First-principles data

| Compound | Space group | Case | Functional | Remark | Result |
|---|---|---|---|---|---|
| TiSnS<sub>2</sub>Se<sub>2</sub> | #6 | - | PBE+D3(BJ) | - | unit-cell parameter a 5.855 Å; lattice parameter b 3.543 Å; c-axis length 6.439 Å; volumetric mass density 4.831 g cm⁻³; ⟨d<sub>NN</sub>⟩ 2.508 Å; β angle of the conventional unit cell 90.30 deg |
| TaMoSe<sub>2</sub>S<sub>2</sub> | #8 | - | PBE+D3(BJ) | - | mean interlayer d-spacing 6.022 Å |
| L11 PtPd(11-20) surface | - | 7.0 Å film | DFT-LDA | - | work function Φ 5.11 eV |
| Na<sub>4</sub>CuPdF<sub>8</sub> | #2 | - | DFT (r2SCAN) | - | cell volume per atom 12.5 A^3/atom |
| matlockite (PbFCl) | #129 | Se at the Cl position (Se<sub>Cl</sub>), 1 in 8 | DFT (PBEsol) | - | net spin magnetic moment per cell 1 Bohr magnetons; maximum site-projected spin moment 0.566 Bohr magnetons |
| Mn<sub>2</sub>BiSbSe<sub>4</sub>I<sub>2</sub> | #8 | - | SCAN | - | electron band mass 0.38 m0 |
| L10 NiPt | P4/mmm | (110) surface, 3.8 Å film | DFT-LDA | - | magnetic moment per atom 0.61 Bohr magnetons per atom |
| thortveitite-type cadmium pyrovanadate(110) surface | - | 16.6 Å film | DFT (r2SCAN) | - | surface energy 0.54 J/m2 |
| Si2GeSn | P3m1 | (11-20) surface, 4.1 Å film, hydrogen-capped | DFT (r2SCAN) | - | ionisation energy 5.62 eV |
| Ga<sub>2</sub>AlP<sub>2</sub>As(010) surface | #8 | 3.9 Å film | DFT (PBEsol) | - | surface energy 0.69 J/m2 |
| PtCuAl<sub>3</sub>(11-20) surface | #156 | 8.4 Å film | DFT (PBE) | - | work function Φ 4.64 eV |
| zinc-blende Si<sub>0.5</sub>Ge<sub>0.5</sub>(110) surface | - | 6.0 Å film, hydrogen-capped | DFT (r2SCAN) | - | electron affinity χ 3.11 eV |
| HfZr<sub>3</sub>CN<sub>3</sub> | #160 | neutral interstitial H (H<sub>i</sub>), 32-atom cell, from the pure elements | DFT-LDA | doubtful: it includes the strain energy of another functional's geometry | E<sub>form</sub> 0.82 eV |
| TiPtNiAl<sub>3</sub>(010) surface | #38 | 7.8 Å film | DFT (PBE) | doubtful: it includes the strain energy of another functional's geometry | surface energy 1.75 J/m2 |
| As2Si3O9 | P63/m | neutral As vacancy, 28-atom cell | PBE+D3(BJ) | - | net spin magnetic moment per cell 3.001 Bohr magnetons; maximum site-projected spin moment 0.741 Bohr magnetons |
| nickel oxide (NiO) | #166 | neutral O interstitial (O<sub>i</sub>), 28-atom cell, O-rich | vdW-DF-cx | doubtful: it includes the strain energy of another functional's geometry | E<sub>form</sub> 1.72 eV |